First-principles data

1. In4P3N (space group P-43m, cubic), +1.6% equibiaxial strain in (001), other strain components zero: MACE-MPA-0 (machine-learned potential) strain energy per atom 5.745 meV per atom, mean in-plane normal stress in the tension-positive convention 2.414 GPa